[PBEsol] MoSi2-type Cr2Al: volume per atom = 12.2 A^3/atom
[PBEsol] B27 TiSi, (001) surface plane, 7.5 Å thin film (remark: doubtful: it includes the strain energy of another functional's geometry): surface energy per unit area = 2.70 J/m^2
[PBEsol] ordered Hf0.5Zr0.5H2 in No. 74: DOS near EF (about ±0.4 eV) = 0.227 states/eV per atom
[PBEsol] LiAg2Ga in Fm-3m, neutral Ag-on-Li antisite, 32-atom cell: mean outward displacement of first-shell atoms from the defect site = 0.053 angstrom, largest displacement of a host atom = 0.053 angstrom
[LAK] Li2TaNbO6 in R3: theoretical band gap = 4.09 eV
[PBE] W3MoSi8 in Cmmm: volume per atom = 13.7 A^3/atom
[PBEsol] PtSeTe in P3m1, (11-20) surface, 9.8 Å film: work function φ = 4.75 eV
[r²SCAN+SOC] BAlSb2 in No. 160, Ge dopant on a B site (Ge(B)), 1-in-7 replacement: DOS near EF (about ±0.4 eV) = 0.120 states/eV per atom